tetragonal Cd2 Cu2 N1 [P4/mmm], at p = 1.5 GPa | DFT (PBE) | density of states within about 0.2 eV of the Fermi level 0.358 states/eV per atom
orthorhombic Os1 Ru1 [Cmmm], at the lattice parameters of RuFe | WC | magnetic moment 0.00 μB per atom